Simulation summary

According to the study of adsorption in HSE06+D4 (starting from r2SCAN's structures), the (130) Ta3GaN surface in Cmcm has a HSE06+D4 adsorption energy of hydrogen of -0.97 eV, a ΔE_ads(OH) at the HSE06-D4 level of -1.29 eV and a difference in adsorption energies (H minus OH) at the HSE06-D4 level of 0.32 eV.
At the the study of adsorption in HSE06+D4 (starting from r2SCAN's structures) level, the (110) surface of Cu2CdSiS4 in I-42m (slab: large) (remark: at this coverage) shows a HSE06+D4 adsorption energy of hydrogen of 0.58 eV.
According to the study of adsorption in HSE06+D4 (starting from r2SCAN's structures), the (10-10) Ca5Ni9As7 surface in P-6 has a HSE06+D4 adsorption energy of hydrogen of -0.63 eV.
According to the study of adsorption in HSE06+D4 (starting from r2SCAN's structures), the (110) MgIn2GeN4 surface in Pmn2_1 (slab: large) (remark: at this coverage) has a HSE06+D4 adsorption energy of hydrogen of -0.92 eV.
At the the study of adsorption in HSE06+D4 (starting from r2SCAN's structures) level, the (01-12) surface of delafossite AgInO2 in R-3m (remark: at this coverage) shows a HSE06+D4 adsorption energy of hydrogen of -0.197 eV.
According to the study of adsorption in HSE06+D4 (starting from r2SCAN's structures), the (110) HfTi2Ge surface in P4_2/n has a HSE06+D4 adsorption energy of hydrogen of -1.306 eV.
At the the study of adsorption in HSE06+D4 (starting from r2SCAN's structures) level, the (100) rock salt TiC surface in Fm-3m shows a HSE06+D4 adsorption energy of hydrogen of -0.70 eV, a HSE06+D4 adsorption energy of nitrogen of 0.06 eV and an E_ads(H) − E_ads(N) (HSE06+D4) of -0.77 eV.
According to the study of adsorption in HSE06+D4 (starting from r2SCAN's structures), the (150) Sr3Bi2O surface in Cmcm has a HSE06+D4 adsorption energy of hydrogen of -0.37 eV.
At the the study of adsorption in HSE06+D4 (starting from r2SCAN+rVV10's structures) level, the (01-111) surface of SrSn3Se4 in R-3m (slab: large) shows a HSE06+D4 adsorption energy of hydrogen of 1.18 eV.
At the the study of adsorption in HSE06+D4 (starting from r2SCAN's structures) level, the (110) NbGaGe surface in Fdd2 shows a HSE06+D4 adsorption energy of hydrogen of -0.58 eV, a HSE06+D4 adsorption energy of nitrogen of -1.28 eV and an E_ads(H) − E_ads(N) (HSE06+D4) of 0.70 eV.
According to the study of adsorption in HSE06+D4 (starting from r2SCAN's structures), the (130) Pd3Ge2 surface in Cmcm has a HSE06+D4 adsorption energy of hydrogen of -0.35 eV, a HSE06+D4 adsorption energy of sulfur of -0.64 eV and an E_ads(H) − E_ads(S) (HSE06+D4) of 0.29 eV.
According to the study of adsorption in HSE06+D4 (starting from r2SCAN's structures), the (001) Ti2Nb3B6 surface in Amm2 has a HSE06+D4 adsorption energy of hydrogen of -1.26 eV.
According to the study of adsorption in HSE06+D4 (starting from r2SCAN's structures), the (114) LiRh4Al3 surface in I4/mmm has a HSE06+D4 adsorption energy of hydrogen of -0.86 eV, a HSE06+D4 adsorption energy of sulfur of -2.02 eV and an E_ads(H) − E_ads(S) (HSE06+D4) of 1.17 eV.
According to the study of adsorption in HSE06+D4 (starting from r2SCAN's structures), the (100) TiNb5C4 surface in C2/m has a HSE06+D4 adsorption energy of hydrogen of -1.32 eV, a HSE06+D4 adsorption energy of nitrogen of -4.53 eV and an E_ads(H) − E_ads(N) (HSE06+D4) of 3.21 eV.
At the the study of adsorption in HSE06+D4 (starting from r2SCAN+rVV10's structures) level, the (102) surface of Cu2CdGeTe4 in I-42m (remark: at this coverage) shows a HSE06+D4 adsorption energy of hydrogen of -0.22 eV.
According to the study of adsorption in HSE06+D4 (starting from r2SCAN's structures), the (110) surface of Li3Pt3As2 in Cmcm has a HSE06+D4 adsorption energy of hydrogen of -0.68 eV, a HSE06+D4 adsorption energy of sulfur of -1.55 eV and an E_ads(H) − E_ads(S) (HSE06+D4) of 0.87 eV.